Simulation summary

Compound; Symmetry; System; Theory; Formation energy [eV per atom]; measured
MgYbB₂₄C₄; Imm2; -; r2SCAN meta-GGA; -0.2; -
Tl2Ca2Pb2Mg3Ge4S16; I-42d; -; HSE06 hybrid DFT; -0.9; -
Ni₃As; I4̄; -; DFT (PBEsol); -0.2; -
BaCa2Sn3Te3O18; P312; -; r2SCAN meta-GGA; -2.0; -
AlGe₂Si₂As; Pmn2₁; -; r2SCAN+rVV10; -0.2; -
BiCuTe; Pnma; -; r2SCAN+rVV10; 0.0; -
HgMo2Te4; R-3m; -; HSE06+D3; -0.3; -
GeO2; I4/m; -; HSE06 hybrid DFT; -1.6; GeO2 (phase not stated): formation enthalpy -536.8 kJ/mol (298 K)
Ta₂NdO₆; Pmma; -; r2SCAN meta-GGA; -3.3; -
OsPtBeSi; P21; -; r2SCAN meta-GGA; -0.4; -
AlSbO₃; R3̄; -; r2SCAN meta-GGA; -2.4; -
Al₄Be₃MgB₄; P4̄3m; without spin polarization; r2SCAN meta-GGA; 0.0; -
Pb₂Ta₂CS₂; R3̄m; -; rev-vdW-DF2; -0.7; -
Li5Al3B2Te10; I-4; -; B3LYP; -0.7; -
HfZrTa4Nb4; P4/m; -; r2SCAN meta-GGA; 0.1; -
MoSiO₄; I4₁/amd; without spin polarization; r2SCAN+U; -2.2; -